Y3ZrRh4 intermetallic (P4/mmm), neutral Rh vacancy (V(Rh)) (8-fold site), 32-atom host supercell, chemical potentials taken from the elemental phases | r2SCAN+SOC (remark: doubtful: it includes the strain energy of another functional's geometry) | E_f: 1.71 eV
Ni2Ge (P-62m), neutral Ni vacancy (12-fold site), 27-atom cell, Ge-rich | SCAN+rVV10 (remark: doubtful: it includes the strain energy of another functional's geometry) | E_f: 0.31 eV
NbNi2 intermetallic (I4/mmm), neutral Ni vacancy (V(Ni)), supercell size: 27 atoms, chemical potential limit: Ni-rich | DFT-LDA (remark: doubtful: it includes the strain energy of another functional's geometry) | E_f: 2.29 eV
6R-calcium disilicide, neutral Ca vacancy (V(Ca)), supercell size: 24 atoms, chemical potential limit: Si-rich | PET-OMAD-S (machine-learned potential) | E_f: 1.23 eV
Sn5C3Ge2 (P3m1), neutral Sn vacancy (site 1 of 5), 30-atom cell, from the pure elements | optB88-vdW (remark: doubtful: it includes the strain energy of another functional's geometry) | E_f: 3.38 eV
GaAl6P3As4 (P-1), neutral As vacancy (V(As)) (next to 4 Al and 2 Ga), 28-atom host supercell, chemical potentials taken from the elemental phases | r2SCAN meta-GGA | E_f: 0.44 eV
ordered Sn0.25Ge0.5Si0.25O2 (Cmmm), neutral Sn antisite on the Ge site (Sn(Ge)), 24-atom host supercell, chemical potentials taken from the elemental phases | SevenNet-l3i5 (machine-learned potential) | E_f: 0.43 eV
ordered In0.625Ga0.375P0.375As0.625 (Pmm2), neutral In vacancy (V(In)) (next to 3 As and 1 P), 32-atom host supercell, chemical potentials taken from the elemental phases | PET-OMat-S (machine-learned potential) | E_f: 3.06 eV
RbMg4Sb3 (rubidium magnesium antimonide) (R-3m), neutral Mg vacancy (V(Mg)) (3-fold site), 32-atom host supercell, chemical potentials taken from the elemental phases | DFT (PBEsol) | E_f: 2.39 eV
zirconium(IV) selenide (ZrSe2) (P63/mmc), neutral Se vacancy (V(Se)) (site 2 of 2), supercell size: 36 atoms, chemical potential limit: Se-rich | r2SCAN+D3(BJ) | E_f: 2.15 eV
ordered W0.5Mo0.5STe (P-3m1), neutral Te interstitial (Te(i)), 48-atom host supercell, chemical potentials taken from the elemental phases | optB88-vdW (remark: doubtful: it includes the strain energy of another functional's geometry) | E_f: 2.84 eV
SnPt3Se8 (tin platinum selenide) (P-3m1), neutral Pt vacancy (V(Pt)) (site 2 of 2), 36-atom host supercell, chemical potentials taken from the elemental phases | rVV10 | E_f: 2.78 eV
Cd3S2Te (P3m1), neutral S vacancy (site 1 of 2), 24-atom cell, from the pure elements | HSE06 hybrid DFT (remark: doubtful: it includes the strain energy of another functional's geometry) | E_f: 2.99 eV
BiRhBr6, neutral Bi vacancy in a sheet, 32-atom cell, from the pure elements | r2SCAN meta-GGA | E_f: 5.08 eV
BaMg2LaCo intermetallic (P4/mmm), neutral La antisite on the Mg site (La(Mg)), 30-atom host supercell, chemical potentials taken from the elemental phases | vdW-DF-cx (remark: doubtful: it includes the strain energy of another functional's geometry) | E_f: 0.31 eV
La3CdAlS7 (P63), neutral S vacancy (site 3 of 3), 24-atom cell, from the pure elements | PET-OMAD-S (machine-learned potential) | E_f: 2.63 eV
Ba4SrSn3O12 (Im-3m), neutral Ba vacancy, 40-atom cell, from the pure elements | MACE-MPA-0 (machine-learned potential) | E_f: 8.08 eV
ordered Mg0.125Cd0.375Hg0.5Te (Pm), neutral Cd vacancy (V(Cd)) (site 3 of 3), 32-atom host supercell, chemical potentials taken from the elemental phases | r2SCAN+rVV10 | E_f: 2.49 eV
RbMnI3 (rubidium manganese iodide) (P-1), neutral Li interstitial (Li(i)), 30-atom host supercell, chemical potentials taken from the elemental phases | DFT (PBEsol) | E_f: -0.25 eV
Hf5TiCN5 (Pm), neutral N vacancy (V(N)) (site 1 of 5), 24-atom host supercell, chemical potentials taken from the elemental phases | r2SCAN+SOC (remark: doubtful: it includes the strain energy of another functional's geometry) | E_f: 3.36 eV
La2RuAgC (lanthanum ruthenium silver carbide) (P4/mmm), neutral La interstitial (La(i)), 30-atom host supercell, chemical potentials taken from the elemental phases | DFT (PBEsol) | E_f: 3.80 eV
PdPbF6 (palladium lead fluoride) (R-3m), neutral Pb vacancy (V(Pb)), 32-atom host supercell, chemical potentials taken from the elemental phases | DFT (PBEsol) | E_f: 7.20 eV
Hf2ZrNbN4 (hafnium zirconium niobium nitride) (P4/mmm), neutral Nb vacancy (V(Nb)), 32-atom host supercell, chemical potentials taken from the elemental phases | DFT (PBEsol) (remark: doubtful) | E_f: 1.05 eV
TiMoSiC3 (P3m1), neutral C-on-Mo antisite (site 1 of 2), 48-atom cell, from the pure elements | DFT (PBEsol) | E_f: 1.17 eV
Ba2Zr6O13 (barium zirconium oxide) (C2/m), neutral Ba vacancy (V(Ba)), 42-atom host supercell, chemical potentials taken from the elemental phases | HSE06 hybrid DFT (remark: doubtful: it includes the strain energy of another functional's geometry) | E_f: 0.57 eV
AgAuSn intermetallic (F-43m), neutral Sn interstitial (Sn(i)), 24-atom host supercell, chemical potentials taken from the elemental phases | DFT (PBEsol) | E_f: 0.91 eV
MnGaAl intermetallic (P42/mmc), neutral Mn antisite on the Al site (Mn(Al)), 24-atom host supercell, chemical potentials taken from the elemental phases | r2SCAN meta-GGA | E_f: 1.01 eV
MgRuCoSi (magnesium ruthenium cobalt silicide) (F-43m), neutral Co antisite on the Ru site (Co(Ru)), 32-atom host supercell, chemical potentials taken from the elemental phases | DFT (PBEsol) | E_f: -0.07 eV
ScTiAl6 intermetallic (P4/mmm), neutral Sc antisite on the Al site (Sc(Al)) (next to 8 Al and 4 Ti), 32-atom host supercell, chemical potentials taken from the elemental phases | TM (remark: doubtful: it includes the strain energy of another functional's geometry) | E_f: 0.46 eV
SrCaSi (F-43m), neutral Si vacancy, 24-atom cell, from the pure elements | r2SCAN meta-GGA | E_f: 2.17 eV
SrLaIn (P63/mmc), neutral La-on-In antisite, 36-atom cell, from the pure elements | HSE06 hybrid DFT (remark: doubtful: it includes the strain energy of another functional's geometry) | E_f: 3.24 eV
Ca3Cu4 (R-3), neutral N interstitial, 28-atom cell, Cu-rich | r2SCAN meta-GGA (remark: doubtful: it includes the strain energy of another functional's geometry) | E_f: -0.80 eV